Calculated properties

Within LDA on r²SCAN+rVV10 geometries, a substrate-free cubic CeO2 film (Fm-3m fluorite phase, (110) orientation, 8 cation layers) (HF coverage of 2 per 42 Å² on each side) (remark: not checked against measurements; sensitive to the arrangement of H) is found to have an absolute value of the vacuum-level discontinuity across the film of 1.79 eV.
Within HSE06 on r²SCAN geometries, Se on N's site at the perfect basal screw dislocation in gallium mononitride (GaN) in P63mc, no. 186 (Burgers vector 1/3⟨11-20⟩, line along ⟨11-20⟩, core structure: shuffle set, in the middle of a six-membered ring, one defect per 12.7 Å of line) (remark: the same calculation in r2SCAN missed its lab check in Si) is found to have a defect–dislocation binding energy for q = +1, positive for attraction of 1.20 eV.
Within r2SCAN, Ta substituting for Ga in beta-gallium sesquioxide in C2/m, no. 12 (lowest formation energy configuration for each q) (remark: not checked against measurements) is found to have a relaxation volume for q = +2, EF at the VBM of 5.8 Å^3, a relaxation volume (charge state +2, electron reservoir at the CBM) of 20.2 Å^3, a strain derivative of the defect formation energy, dE_f/dε, for biaxial tension in the (001) plane, q = +2, EF at the VBM of -72 meV/% and a formation energy change per unit tensile strain under [100] uniaxial stress, q = +2, EF at the valence band maximum of 8 meV/%.
C in an interstitial position in B-ditantalum pentoxide was studied in r²SCAN with HSE06 band edges (remark: a lower state may be missing; such peaks were too low in GaN), where its PL band maximum ħω_max for radiative capture of a VBM hole in charge state -2 equals 2.53 eV.
Within r²SCAN+rVV10//rev-vdW-DF2, SiFI3* → SiI3* + F* on Co/Si-terminated CoSi(100) (remark: not checked against measurements; the slab's lower magnetic state isn't used) is found to have a ΔE_rxn (species adsorbed separately) of 0.21 eV.
Within ωB97X-D3(BJ), gaseous Ta(CH2Ph)Cl4⁺ (doublet, cation of: (benzyl)tetrachlorotantalum) is found to have a net atomic charge of tantalum in the Hirshfeld scheme of 0.64 e, a Hirshfeld charge on the benzyl ligand of 0.50 e, a lowest Hirshfeld partial charge on any Cl atom of -0.06 e, a maximum Hirshfeld partial charge among the Cl atoms of -0.01 e, a Hirshfeld atomic spin population of tantalum of 0.17 and a Hirshfeld spin population on the benzyl ligand of 0.72.
Within HSE06 (relaxed in HSE06), self-trapped holes (a peroxide at charge +2) in amorphous InGaZnO4 (cooled at 3 K/ps) (on atoms within a few Å of an O site at the top of the valence band, originally bonded to Ga at 1.82 Å, Zn at 1.98 Å, Zn at 2.02 Å, Zn at 2.11 Å) (remark: a learned potential made the glass; not checked against measurements, and a related check on crystals missed; one site in one model) is found to have a U_eff of -0.61 eV.
Within optB88-vdW//r²SCAN+rVV10, the reaction Ru(tmm)(CO)3 → C7H5O3Ru* + H* (by C-H scission; Ru(tmm)(CO)3 = tricarbonyl(trimethylenemethane)ruthenium) at a full inhibitor layer of butanethiol (bound by BuSH → C4H9S* + ½ H2; 5.7 per nm²), less one molecule per cell, on bare (0001) face of ruthenium (simulation cell cross-section 1.57 nm²) (remark: not checked against measurements) is found to have a reaction energy from the separated reactants to the adsorbed products of -0.02 eV.
Ti on Au's site at the top of the slip by 1/6[11-2] on (111) in gold (Au) in Fm-3m, no. 225 was studied in r2SCAN, where its magnetic moment of Ti at the site nearest the fault plane equals 0.77 μ_B and its m_Ti away from the fault (bulk-like site) equals 0.70 μ_B.
Within RPBE on PBEsol geometries, Bi on Mo's site at the 1/2⟨111⟩ screw dislocation in molybdenum (Mo) in Im-3m, no. 229 (dislocation with b = 1/2⟨111⟩ lying along ⟨111⟩, defect–image distance 8.1 Å along the line) (remark: the same calculation in r2SCAN missed its lab check in other metals) is found to have a dislocation binding energy Eb (Eb > 0 means attraction) of 0.84 eV.
Within r²SCAN+rVV10, magnesium- and hafnium-codoped wurtzite AlN, with 8.33% and 8.33% of cation sites occupied, respectively ((0001) growth plane, +3% biaxial strain, disorder represented by a single quasi-random Al40Mg4Hf4N48 supercell) (remark: not checked against measurements) is found to have a vL along c at constant D of 8.52 km s⁻¹.
the 12-formula-unit anatase TiO2 cell containing 2 Al_Ti and 1 oxygen vacancy (V_O) (one quasirandom arrangement, vanishing stress tensor, sp. gr. P1) was studied in r²SCAN+rVV10 (remark: not checked against measurements), where its O character of the VBM equals 0.96, its normalized projection of the CBM onto Ti atoms equals 0.93 and its normalized projection of the CBM onto O atoms equals 0.07.
Within LAK, Rh2Si in Pnma (r2SCAN structure, axes b < a < c) is found to have a ballistic conductance per unit area across the (001) plane of 0.585 ×10¹⁵ S/m², a ballistic conductance per unit area across the (100) plane of 0.488 ×10¹⁵ S/m², a ballistic conductance per unit area across the (010) plane of 0.482 ×10¹⁵ S/m², a ballistic conductance per unit area across the (110) plane of 0.485 ×10¹⁵ S/m², a ballistic conductance per unit area across the (101) plane of 0.536 ×10¹⁵ S/m² and a ballistic conductance per unit area across the (011) plane of 0.523 ×10¹⁵ S/m².
the gas-phase ligand exchange Nb((CH3)3CN)(N(CH3)2)3 + AlCl3 → Nb((CH3)3CN)(N(CH3)2)2Cl + Al(N(CH3)2)Cl2 was studied in PW6B95-D3(BJ)//ωB97X-D3(BJ) (remark: not checked against measurements), where its ΔH of reaction at 298 K equals -49.1 kJ/mol.
An O atom (bonded to 2 Ga and 1 Zn; 2.62 Å from the defect) at an O vacancy holding one H (charge +1; as H on metal; the missing O was bonded to 2 Ga and 1 Zn; nearest metals Ga at 1.8 Å, Zn at 2.2 Å, Ga at 2.8 Å, Ga at 3.1 Å and Ga at 3.3 Å) in a-GaZnO (Ga:Zn = 2:1) was studied in LAK on r²SCAN geometries (remark: such values missed their lab check; a learned potential made the glass), where its NQCC C_Q for ¹⁷O equals 4.31 MHz.
a single Co adatom on fcc Co(100) was studied in RPBE (remark: the same calculation in r2SCAN+rVV10 missed its lab check on metal adatoms), where its E_ads (vs. isolated atom, negative = bound) equals -3.704 eV.